DFT results

one F atom on free-standing monolayer h-BN with a 21.8° tilt boundary of pentagons and heptagons, with N-N bonds, the relaxed defect's two sides differ, and one is called the upper, where it lands from above | r2SCAN+rVV10 (remark: the gap may be that of the cell's other boundary) | calculated band gap at Γ for a periodic sheet of 96 atoms: 0.80 eV